[PET-MAD-S 1.6 (machine-learned potential)] Hf2ZrRh (P4/mmm, #123): second-order elastic constant C44 = 62.40 GPa, ν_VRH = 0.317, polycrystalline longitudinal elastic wave velocity vl = 3.768 km s⁻¹, polycrystalline shear wave velocity = 1.952 km s⁻¹, Debye temperature ΘD from the average sound velocity = 240.1 K
[PET-MAD-S 1.6+D3(BJ) (machine-learned potential)] LaFI2 (P63/mmc): bulk modulus B = 25 GPa
[r²SCAN+rVV10] AgTlTe (Pnma), +1.6% biaxial strain in the (001) plane, other dimensions held: calculated minimum direct energy gap = 0.949 eV
[r²SCAN] Ni7PdSi4 (I-42m, #121): volume per atom = 12.6 Å³/atom
[GGA-PBEsol] Hg3STe2 (Imm2, #44): volume per atom = 31.2 Å³/atom
[optB88-vdW] RhPtO2 (R-3m): average DOS within approximately ±0.4 eV of the Fermi level = 0.197 states/eV per atom
[LDA (VWN)] ordered HgS0.2Se0.8 (I4/mmm, #139): calculated band gap = 0.00 eV
[HSE] RbCsAu4P2 (I-4m2): calculated band gap = 1.51 eV
[GAM] CdTi2C (Cm, #8): average DOS within approximately ±0.4 eV of the Fermi level = 0.673 states/eV per atom
[r²SCAN+rVV10] TiWCrC3 (P3m1, #156): average DOS within approximately ±0.2 eV of the Fermi level = 0.276 states/eV per atom, spin polarization around the Fermi energy = 15.80 %, maximum local spin moment = 2.179 Bohr magnetons
[GGA-PBEsol] Al6P5As (C222, #21): heat of formation = -0.55 eV/atom
[r²SCAN+rVV10] Pb3HgTe4 (R3m, #160), using the Cd3HgTe4 cell parameters (remark: doubtful): average DOS within approximately ±0.2 eV of the Fermi level = 0.255 states/eV per atom
[rVV10] NbMoSeTe3 (P3m1, #156), biaxially strained by +1.5% in the (0001) plane (remark: doubtful: two programs disagree under rVV10): magnetic moment per atom = 0.10 Bohr magnetons per atom
[GGA-PBEsol] CsKPdH2 (I4mm, #107): heat of formation = -0.23 eV/atom
[HSEsol] Mo2NiGa (F-43m, #216): volume per atom = 13.8 Å³/atom
[HSE] FrLiHgS2 (I-4m2, #119), shear strain of +0.75% between the [110] and [001] directions: calculated minimum direct energy gap = 2.062 eV
[HISS] MoN2F4 (P-1, #2), +0.8% strain applied along the [100] axis: maximum local spin moment = 1.237 Bohr magnetons
[HSE] MoNb (Fd-3m, #227), using the TaNb cell parameters (remark: doubtful): mean Fermi velocity ⟨vF⟩ = 7.525 10⁵ m/s
[PET-OMAD-S (machine-learned potential)] AgRhGeS4 (Imma, #74): minimum optical phonon frequency ω_min at the Γ point (imaginary modes negative) = 82.59 1/cm, direction-averaged lattice contribution to the thermal conductivity at 300 K = 4.191 W/(m K), isotropic average of the lattice thermal conductivity tensor at 300 K in the absence of isotopic disorder = 4.234 W/(m K)
[PET-MAD-S 1.6 (machine-learned potential)] Sr3GeN3 (R-3, #148): polycrystalline shear modulus in the Voigt-Reuss-Hill approximation = 39.45 GPa, Young's modulus (Voigt–Reuss–Hill average) = 99.37 GPa, second-order elastic constant C11 = 134.7 GPa, second-order elastic constant C12 = 41.46 GPa, second-order elastic constant C13 = 49.16 GPa, second-order elastic constant C33 = 83.50 GPa
[PET-OMat-S (machine-learned potential)] La2GaFeO6 (R-3, #148) (remark: not the ground state): minimum optical phonon frequency ω_min at the Γ point (imaginary modes negative) = 25.38 1/cm
[PET-MAD-S 1.6+D3(BJ) (machine-learned potential)] AgAlSiO4 (I-4, #82) (remark: without LO-TO splitting): top zone-centre optical mode = 954 1/cm
[HSE] InTaO4 (Cmmm, #65), biaxially strained by +1.5% in the (001) plane: calculated minimum direct energy gap = 4.027 eV, energy relative to the unstrained structure = 5.317 meV/atom, average of the two in-plane principal stresses (tension taken as positive) = 4.902 GPa
[GGA-PBEsol] Ba2AuCu2 (R-3m, #166), using the Ba2RhCu2 cell parameters: ρ0 × λ (∥ c) = 33.63 10⁻¹⁶ Ω m²
[HSE] CsRbY2O4 (P-6m2), on the lattice of CsRbLa2O4: calculated minimum direct energy gap = 4.337 eV
[r²SCAN] WTiRu2C4 (Pmm2): ρ_calc = 10.01 g/cc, average distance from each atom to its closest neighbor = 2.157 Å, a = 2.773 Å, lattice constant b = 2.873 Å, lattice constant c = 10.04 Å, average nearest-neighbor distance at the 6-coordinate Ru site = 2.171 Å
[HSEsol] TaNb2Ru (F-43m), on the lattice of TaV2Ru: average DOS within approximately ±0.2 eV of the Fermi level = 0.434 states/eV per atom, mean Fermi velocity ⟨vF⟩ = 6.503 10⁵ m/s
[WC] Ba2AgSb (R3m, #160): hole eff. mass (directional harmonic avg.) = 0.725 mₑ
[HSE] ZnInAlSe2S2 (C2): volume per atom = 24.6 Å³/atom
[HSE] Mo2Ru3Ag3 (Amm2, #38): calculated band gap = 0.00 eV
[r²SCAN+D3(BJ)-ATM] Be3CdZn3S7 (R3m, #160): calculated band gap = 2.40 eV
[GGA-PBEsol] In3Ga2P2Sb3 (C2), -0.8% biaxial strain in the (010) plane: energy relative to the unstrained structure = 0.913 meV/atom, average of the two in-plane principal stresses (tension taken as positive) = -0.655 GPa